First-principles data

Formula	Space group	Method	Remark	Result
orthorhombic MoGe2(101)/cubic Ni(100) interface	-	r2SCAN+rVV10	-	work of separation per unit area 4.41 J m⁻²; minimum interfacial distance 2.26 Å; contact potential across the interface -0.366 eV
tetragonal Bi2OS2(001)/cubic GaSb(100) interface	-	r2SCAN+rVV10	-	work of separation per unit area 0.386 J m⁻²; minimum interfacial distance 2.54 Å; interface dipole -0.357 eV
Ta(110) on YOF(0001) (rhombohedral oxyfluoride structure)	-	r2SCAN+rVV10 with HSE06 band edges	-	n-type Schottky barrier 2.59 eV
cubic YSe(100)/tetragonal TaMoN(001) interface	-	r2SCAN+rVV10	-	work of separation per unit area 1.07 J m⁻²; minimum interfacial distance 2.49 Å; contact potential across the interface -0.113 eV
hexagonal Hf(10-10)/tetragonal InBi(001) interface	-	r2SCAN+rVV10	-	work of separation per unit area 2.00 J m⁻²; minimum interfacial distance 2.89 Å; contact potential across the interface -0.504 eV
cubic Mo(100)/cubic SrO(100) interface	-	r2SCAN+rVV10	-	minimum interfacial distance 2.23 Å; interface dipole 3.02 eV
Imm2 Cu2GeTe3(010) on P42/mnm GeO2(110), fit 2	-	r2SCAN+rVV10 with HSE06 band edges	this method failed a lab check: a barrier's change between two metals on one substrate	n-type Schottky barrier 0.0192 eV; p-type Schottky barrier 3.73 eV
LaSi/SiGe(100) metal-semiconductor junction	-	r2SCAN	-	specific interfacial energy 0.522 J m⁻²
β-Ga2O3/β-(Al0.125Ga0.875)2O3 heterostructure (substrate: β-AlIn0.5Ga0.5O3(001))	-	a dielectric-dependent hybrid with spin–orbit coupling	this method failed a lab check: barrier for holes	hole barrier from β-Ga2O3 into β-(Al0.125Ga0.875)2O3 -0.0134 eV
cubic Au(110)/orthorhombic Sr2Ta2O7(010) interface	-	r2SCAN+rVV10	this method failed a lab check: work of separation	work of separation per unit area 0.733 J m⁻²
La-Ni-Al compound LaNi2Al5	Immm, orthorhombic	r2SCAN	-	−ΔE for reaction with Mg(s) 0.00 eV per Mg atom; first-step mass gain due to Mg uptake 0.0 %
cubic InTe(110)/monoclinic Ba2TiO4(10-1) interface	-	r2SCAN+rVV10	this method failed a lab check: work of separation	work of separation per unit area 0.825 J m⁻²